crystal & space group & system & theory & remark & result \\
\hline
the reaction CH3C(CH)OH* → CH3C(CH)O* + H* on Al/Rh-terminated RhAl(110) & - & - & optB88-vdW//rev-vdW-DF2 & not checked against measurements & reaction energy with each species adsorbed separately -0.71 eV \\
P21/c HfO2 with 6.25% of the cations replaced by Ti & - & on a (111) polar-phase template at +1% epitaxial strain, in its own energetically favored orientation, one Hf30Ti2O64 quasirandom configuration & r²SCAN+rVV10 & not checked against measurements; the monoclinic phase is strongly distorted & energy relative to the polar orthorhombic Pca2_1 film 38.7 meV per formula unit \\
beta-Si3N4 & P63/m & Er on Si's site, charge -1, no free-carrier scattering, averaged over directions & HSE06 (partly with r²SCAN force constants) + T-matrix and Boltzmann transport & the same calculation in r2SCAN missed its lab check on dopants that give free carriers; the defect's scattering is probably a little low; this method makes the pure crystal's conductivity far too high; a defect's relative effect may be much too large & defect concentration for a 10% reduction in lattice thermal conductivity at 300 K 1.3e+18 per cm³; defect concentration for a 50% reduction in lattice thermal conductivity at 300 K 2.1e+19 per cm³ \\
t-phase Hf0.5Zr0.5O2 (P42/nmc) with 6.25% Gd (cation-site basis) and 1.56% compensating O vacancies (O-site basis) & - & on a (001) polar-phase template at +1% epitaxial strain, in its own energetically favored orientation, one Hf15Zr15Gd2O63 quasirandom configuration & DFT-r2SCAN & not checked against measurements; the tetragonal cell is distorted, and is tetragonal only on average & pseudocubic lattice parameter, shortest axis 5.098 angstrom; intermediate-length cell edge in the pseudocubic setting 5.121 angstrom; maximum pseudocubic lattice parameter 5.337 angstrom \\
amorphous In-Ga-Zn-O (In:Ga:Zn = 4:2:3) & - & In atom (bonded to 6 O at 2.09 to 2.25 Å) (the lower in coupling of 2 such), melt-quench model no. 2, without defects & r²SCAN with semicore states & such values missed their lab check, which had only other elements; a learned potential made the glass & ¹¹⁵In quadrupolar coupling constant C_Q 101 MHz \\
bare Cu(111) slab & - & Cl atom (bonded to 3 Cu of the surface; one of 2 alike) of reacted GaCl3 (split into ClGa (on Cu) and 2 × Cl (on Cu)), adsorbed at an areal density of 1.14/nm² & PBEsol ΔSCF on r²SCAN+rVV10 geometries & its lab check passed, but had no case like this; other products may be lower & BE(Cl 2p3/2) relative to the Fermi edge with single-line experimental calibration 198.35 eV \\
perovskite SrTiO3 with 4 Ba for Sr in 8 formula units & - & one quasi-random cell, (001) film at -2% biaxial strain, space group P42mc & r²SCAN+rVV10 & not checked against measurements; for one orientation of the dopants & strain energy relative to the unstrained cell 31.1 meV per formula unit; mean of the two in-plane principal stresses (tension taken as positive) -5.0 GPa \\
reaction Co(Cp)* → Co(cyclo[CCHCHCHCH])* + H* on Co(0001) & - & - & harmonic transition-state theory on r²SCAN+rVV10//rev-vdW-DF2 & the same calculation in rev-vdW-DF2 missed its lab check on barriers & log10 of the forward rate constant in s⁻¹ at 200 °C 3.9; log10 of the forward rate constant in s⁻¹ at 300 °C 5.5; log10 of the forward rate constant in s⁻¹ at 400 °C 6.7; base-10 logarithm of the per-site reverse rate constant in s⁻¹ at 300 °C and unit coverages 6.3 \\